CO2 on O/Rh(111) at an O precoverage of 6.0 atoms/nm², supercell area of 1.01 nm² | rev-vdW-DF2 | longest O-C bond length within the adsorbate 1.18 Å
Zn(C2H5)(hfac) on Ru(0001), hfac: hexafluoroacetylacetonate | rev-vdW-DF2 | longest O-C bond length within the adsorbate 1.40 Å | longest C-F bond length within the adsorbate 1.38 Å